Calculated properties

[PBE] ordered CoNiGe₀.₅Si₁.₅ (Pm), +3% biaxial strain in the (001) plane, other dimensions held: mean nearest-neighbour (NN) spacing = 2.324 angstrom, minimum distance from Ni to its nearest neighbors = 2.292 angstrom, d_max from Ni to its first coordination shell = 2.864 angstrom
[PBEsol] HfTiN2 (P-3m1), on the lattice of HfMoN2: mean nearest-neighbour (NN) spacing = 2.184 angstrom, mean distance between the titanium site and the 6 closest atoms = 2.145 angstrom
[LDA] Ba₃W₂O₉ (R3̄c), +0.75% shear strain between [1-100] and [0001]: mean nearest-neighbour (NN) spacing = 2.078 angstrom, minimum distance from O to its nearest neighbors = 1.817 angstrom, d_max from O to its first coordination shell = 2.070 angstrom
[PBEsol] Ba₂TiTaO₆ (P4/mmm), +2.4% biaxial strain in the (100) plane, other dimensions held: mean nearest-neighbour (NN) spacing = 2.189 angstrom, minimum distance from O to its nearest neighbors = 2.019 angstrom, d_max from O to its first coordination shell = 2.115 angstrom
[PBEsol] Ba₂ZrPbO₆ (P4/mmm), on the lattice of Ba2ZrTiO6: mean nearest-neighbour (NN) spacing = 2.192 angstrom, mean distance between the lead site and the 5 closest atoms = 2.064 angstrom
[PBEsol] CuZn₅O₆ (P3m1), +1.5% shear strain between [11-20] and [0001]: mean nearest-neighbour (NN) spacing = 1.962 angstrom, minimum distance from O to its nearest neighbors = 1.945 angstrom, d_max from O to its first coordination shell = 2.003 angstrom
[PBE+D3(BJ)] 2H-SnS₂ (P3̄m1), +1% uniaxial strain along [1-100], other dimensions held: mean nearest-neighbour (NN) spacing = 2.584 angstrom, minimum distance from Sn to its nearest neighbors = 2.584 angstrom, d_max from Sn to its first coordination shell = 2.596 angstrom
[PBEsol] ReMoS₄, 2D sheet, +1.6% uniaxial strain in its plane, at right angles to a shortest lattice vector, other dimensions held: mean nearest-neighbour (NN) spacing = 2.380 angstrom, geometric thickness (center to center of the outermost atoms) = 3.272 angstrom, minimum distance from Mo to its nearest neighbors = 2.388 angstrom, d_max from Mo to its first coordination shell = 2.454 angstrom
[PBE] CoPdSi2 (P21/m), on the lattice of PtPdSi2: mean nearest-neighbour (NN) spacing = 2.392 angstrom, mean distance between the cobalt site and the 10 closest atoms = 2.623 angstrom
[PBE+D3(BJ)] HfSnSe₄ (P3̄m1), on the lattice of HfSnS4: mean nearest-neighbour (NN) spacing = 2.650 angstrom, mean distance between the selenium site and the 3 closest atoms = 2.650 angstrom
[PBEsol] Sn₃PbS₂Se₂, 2D sheet, +1.5% biaxial strain in its plane: mean nearest-neighbour (NN) spacing = 2.652 angstrom, geometric thickness (center to center of the outermost atoms) = 2.792 angstrom, minimum distance from Pb to its nearest neighbors = 2.660 angstrom, d_max from Pb to its first coordination shell = 3.112 angstrom
[PBEsol] AgGa (Cmmm), on the lattice of AgAl: mean nearest-neighbour (NN) spacing = 2.697 angstrom, mean distance between the gallium site and the 10 closest atoms = 2.808 angstrom
[PBE+D3(BJ)] TiPt₂S₆ (P3̄m1), on the lattice of TiSn2S6: mean nearest-neighbour (NN) spacing = 2.422 angstrom, mean distance between the platinum site and the 6 closest atoms = 2.400 angstrom
[PBE] PtAgIr₃ (R3m), on the lattice of PtAgCu3: mean nearest-neighbour (NN) spacing = 2.653 angstrom, mean distance between the iridium site and the 12 closest atoms = 2.700 angstrom
[PBEsol] LuGaPAs (Pmm2), +1.6% biaxial strain in the (010) plane, other dimensions held: mean nearest-neighbour (NN) spacing = 2.513 angstrom, minimum distance from Lu to its nearest neighbors = 2.652 angstrom, d_max from Lu to its first coordination shell = 2.723 angstrom
[r²SCAN] ordered Hf₀.₅Ti₀.₅NbSi₂ (Pm), +1.5% biaxial strain in the (100) plane, other dimensions held: mean nearest-neighbour (NN) spacing = 2.528 angstrom, minimum distance from Nb to its nearest neighbors = 2.604 angstrom, d_max from Nb to its first coordination shell = 2.834 angstrom
[PBE] HfGeSi₄N₈ (I4̄), -4.5% biaxial strain in the (001) plane, other dimensions held: mean nearest-neighbour (NN) spacing = 1.732 angstrom, minimum distance from Hf to its nearest neighbors = 1.958 angstrom, d_max from Hf to its first coordination shell = 1.958 angstrom
[PBEsol] HfTaVN₃ (P3m1), on the lattice of HfTaNbN3: mean nearest-neighbour (NN) spacing = 2.188 angstrom, mean distance between the vanadium site and the 6 closest atoms = 2.159 angstrom
[rev-vdW-DF2] BaO (Pbcm), on the lattice of PbO: mean nearest-neighbour (NN) spacing = 2.444 angstrom, mean distance between the barium site and the 4 closest atoms = 2.541 angstrom
[PBE] Re₂MoS₅Se, 2D sheet: mean nearest-neighbour (NN) spacing = 2.393 angstrom, geometric thickness (center to center of the outermost atoms) = 3.379 angstrom, a = 3.106 angstrom, lattice parameter b = 17.37 angstrom, mean distance between the rhenium site and the 6 closest atoms = 2.423 angstrom
[PBEsol] WTe₂, 2D sheet, -1.6% biaxial strain in its plane: mean nearest-neighbour (NN) spacing = 2.724 angstrom, geometric thickness (center to center of the outermost atoms) = 4.206 angstrom, minimum distance from W to its nearest neighbors = 2.694 angstrom, d_max from W to its first coordination shell = 2.791 angstrom
[PBE] CuAlTe₂ (I4̄2d), +2.4% uniaxial strain along [110], other dimensions held: mean nearest-neighbour (NN) spacing = 2.631 angstrom, minimum distance from Al to its nearest neighbors = 2.674 angstrom, d_max from Al to its first coordination shell = 2.689 angstrom
[PBEsol] ordered Cd₀.₅Hg₀.₅S₀.₅Te₀.₅ (P4/mmm), on the lattice of GeHgSTe: mean nearest-neighbour (NN) spacing = 2.829 angstrom, mean distance between the cadmium site and the 6 closest atoms = 2.871 angstrom
[PBE] Sr₂TiNbO₆ (I4/m), +3% biaxial strain in the (001) plane, other dimensions held: mean nearest-neighbour (NN) spacing = 2.191 angstrom, minimum distance from Nb to its nearest neighbors = 2.017 angstrom, d_max from Nb to its first coordination shell = 2.055 angstrom
[PBE] Ca₃PbF₈ (P4/mmm), +3.6% shear strain between [110] and [001]: mean nearest-neighbour (NN) spacing = 2.395 angstrom, minimum distance from F to its nearest neighbors = 2.382 angstrom, d_max from F to its first coordination shell = 2.833 angstrom
[PBEsol] Sn₃Se₂Te (I4/mmm), on the lattice of Pb3Se2Te: mean nearest-neighbour (NN) spacing = 3.035 angstrom, mean distance between the tin site and the 6 closest atoms = 3.114 angstrom
[PBEsol] HfZrNbN₃ (P3̄m1), +3% biaxial strain in the (0001) plane, other dimensions held: mean nearest-neighbour (NN) spacing = 2.263 angstrom, minimum distance from N to its nearest neighbors = 2.248 angstrom, d_max from N to its first coordination shell = 2.332 angstrom
[PBEsol] Cu₂CdSnO₄ (P3̄m1), +2.4% shear strain between [1-100] and [11-20]: mean nearest-neighbour (NN) spacing = 1.897 angstrom, minimum distance from O to its nearest neighbors = 1.753 angstrom, d_max from O to its first coordination shell = 1.850 angstrom
[PBE+D3(BJ)] ordered BiSbSe₁.₅S₀.₅Te (Pm), +0.75% shear strain between [100] and [010]: mean nearest-neighbour (NN) spacing = 2.847 angstrom, minimum distance from Se to its nearest neighbors = 2.810 angstrom, d_max from Se to its first coordination shell = 2.886 angstrom
[PBEsol] BiAsSeTe₂, 2D sheet, on the lattice of BiSbSeTe2: mean nearest-neighbour (NN) spacing = 2.847 angstrom, geometric thickness (center to center of the outermost atoms) = 6.828 angstrom, mean distance between the arsenic site and the 6 closest atoms = 2.878 angstrom
[r²SCAN] MgZnSiO₄ (C2/m), -3% uniaxial strain along [010], other dimensions held: mean nearest-neighbour (NN) spacing = 1.758 angstrom, minimum distance from O to its nearest neighbors = 1.611 angstrom, d_max from O to its first coordination shell = 1.655 angstrom
[r²SCAN] ZrPtS₂Se₂, 2D sheet, +1.5% biaxial strain in its plane: mean nearest-neighbour (NN) spacing = 2.476 angstrom, geometric thickness (center to center of the outermost atoms) = 3.118 angstrom, minimum distance from Zr to its nearest neighbors = 2.469 angstrom, d_max from Zr to its first coordination shell = 2.851 angstrom